Calculated properties

gaseous [NbF5]2 (name: niobium pentafluoride dimer) was studied in binary-encounter-Bethe (BEB) theory on G0W0 levels//ωB97X-D3(BJ) (remark: not checked against measurements), where its total ionization cross section at an incident electron energy of 500 eV equals 11.6 Å² and its total ionization cross section at an incident electron energy of 1000 eV equals 7.46 Å².